Computed values

r²SCAN+rVV10 run on NbWMo2Se8 (Imm2), neutral Mo-on-Se antisite (site 4 of 4), 24-atom cell, from the pure elements finished: formation energy E_f = 3.84 eV
LDA run on ZrHf3Se12 (Cm, #8) (remark: doubtful: it includes the strain energy of another functional's geometry) finished: mixing energy relative to HfSe3 and ZrSe3 in the P21/m structure = 0.294 meV atom⁻¹
HSEsol run on LaC8 (10-10) surface (P6/mmm, #191), 8.6 Å film finished: N(E) within ~0.2 eV of EF = 0.212 states/eV per atom
r²SCAN+D3(BJ)-ATM run on copper(II) tetracyanoborate (CuB2C8N8) (C2/m, #12), freestanding sheet, 1 layer finished: cleavage energy = 0.38 J m⁻²